Computed values

DFT-r2SCAN predicts that tetragonal Au1 Co1 Zn5 (P4/mmm) has an average Co Bader charge of -0.18 e, an average Au Bader charge of -0.72 e and an average Zn Bader charge of 0.18 e.
DFT-r2SCAN gives hexagonal As1 Cr1 Zr1 (P-62m) a dNN(Cr–As) of 2.53 Å and a dNN(Zr–As) of 2.79 Å.
DFT-r2SCAN predicts that Sc2AuSi (Amm2) (remark: metallic, and in good metals electrons carry most of the heat) has a B/G ratio of 1.87, a longitudinal sound velocity vL of 5.17 km s⁻¹, a shear wave velocity of 2.89 km s⁻¹, a Debye velocity of 3.21 km s⁻¹, a Debye temperature (ΘD) of 355 K and a κL,min of 0.84 W/m-K.
r2SCAN+rVV10 predicts that CsSrSmCl6 (P-31c) has a me* in the ab plane of 7.0 m₀ and a conduction-band effective mass along c of 26 m₀.
DFT-r2SCAN predicts that monoclinic In2 Pt1 Y8 (C2/m) has a shear modulus of elasticity of 21.4 GPa, a Young's modulus E of 56.6 GPa, a Poisson's ratio σ of 0.33, a ρ of 5.96 g/cc, a bulk modulus under hydrostatic loading of 53.5 GPa and a universal anisotropy index A^U of 2.5.
r2SCAN+rVV10 predicts that monoclinic Br3 F2 Pu2 (C2/m) has a volume per atom of 25.4 Å^3/atom.
DFT-r2SCAN gives Y2Ge3 (P4/mbm) a partial DOS of Y 4d states at EF per eV and Y atom of 0.41, a partial DOS of Ge 4s states at EF per eV and Ge atom of 0.045 and a partial DOS of Ge 4p states at EF per eV and Ge atom of 0.21.
DFT-r2SCAN gives tetragonal Al1 Ba1 Ca2 (P4/mmm) a reflectivity at 450 nm of 52 %, a reflectivity at 550 nm of 53 %, a reflectivity at 633 nm of 57 % and a reflectivity at 650 nm of 58 %.
DFT-r2SCAN predicts that orthorhombic Ca1 Pd1 Sr1 (Pnma) has a dNN(Ca–Pd) of 3.02 Å and a dNN(Sr–Pd) of 3.13 Å.
DFT-r2SCAN predicts that WAl2 (Cmcm) has a volume per atom of 15.0 Å^3/atom.
DFT-r2SCAN predicts that monoclinic Pd6 Sc1 Ti3 (P21/m) has a dNN(Ti–Pd) of 2.68 Å and a dNN(Sc–Pd) of 2.72 Å.
DFT-r2SCAN gives orthorhombic Cu1 Ir5 Ti6 (Immm) a real part of the relative permittivity at 633 nm of 4.2 and an imaginary part of the dielectric function at 633 nm of 20.
DFT-r2SCAN predicts that monoclinic Cs5 O6 Pu1 (C2/m) has a dNN(Pu–O) of 2.02 Å and a dNN(Cs–O) of 2.90 Å.
DFT-r2SCAN predicts that hexagonal Al2 Ga1 La2 Si1 (P-6m2) has a density of states at the Fermi level of 0.41 per eV per atom.
DFT-r2SCAN gives tetragonal Ag3 Ba2 In5 (P-4m2) a colour parameter L* of 82, an a* (CIELAB colour) of -2, a CIELAB b* of 3 and a C*ab of 3.
r2SCAN+rVV10 gives tetragonal Bi2 Ca1 K2 Yb1 (P-4m2) a shear modulus of elasticity of 9.9 GPa, a Young's modulus E of 25.4 GPa, a Poisson's ratio σ of 0.28, a ρ of 4.95 g/cc, a bulk modulus under hydrostatic loading of 19.1 GPa and a universal anisotropy index A^U of 0.76.